LDA gives Mg4Pd3Cu (space group Cmmm) (remark: doubtful: it includes the strain energy of another functional's geometry) an energy relative to the I4/mmm order of -0.434 meV/atom.